Computed values

formula & symmetry & system & functional & result \\
\hline
Ti$_{2}$CsICl$_{4}$ & C2/m, monoclinic & transition: Néel & r²SCAN linear response, mean field & Néel temperature in the mean-field approximation (linear response) 445 K \\
MnK$_{2}$Cl$_{5}$ & P4/mmm, tetragonal & - & r²SCAN linear response, mean field & Néel temperature in the mean-field approximation (linear response) 280 K \\
Fe$_{2}$Cs$_{2}$O$_{3}$Se & R32, rhombohedral & transition: Néel & PBE+U linear response, mean field & Néel temperature in the mean-field approximation (linear response) 1457 K \\
K$_{2}$Ca$_{3}$Cu$_{2}$O$_{10}$C$_{2}$ & Cmce, orthorhombic & - & r²SCAN linear response, mean field & Néel temperature in the mean-field approximation (linear response) 403 K \\
K5Co2Fe3O10 & I-42d & transition: Néel & r²SCAN+U linear response & Néel temperature in the mean-field approximation (linear response) 1120 K; Curie-Weiss temperature from linear response -1024 K; width of the magnon spectrum calculated by linear response 154 meV; linear-response magnon speed 39.5 km/s \\
LiNbO3-type lead nickelate & - & - & r²SCAN linear response, mean field & Néel temperature in the mean-field approximation (linear response) 337 K \\
PdTiF6 & R-3 & transition: Néel & r²SCAN linear response, mean field & Néel temperature in the mean-field approximation (linear response) 32 K \\
CuCa$_{2}$O$_{2}$Br$_{2}$ & I4/mmm, tetragonal & - & r²SCAN linear response, mean field & Néel temperature in the mean-field approximation (linear response) 461 K \\